{"compound": "sapphire (alumina)", "system": "Y–vacancy complex (Y_Al–V_O), charge -1, spin 1/2, about C1 symmetry, nucleus: Al with 5 O at 1.87 to 2.05 Å, 3.03 Å from the atom with the most spin", "method": "DD-PBE0 on HSE06 geometries", "remark": "the isotropic part lacks core polarization", "a_iso(²⁷Al) [MHz]": -92.7, "²⁷Al anisotropic hyperfine constant b (A∥ = a + 2b) [MHz]": -3.66}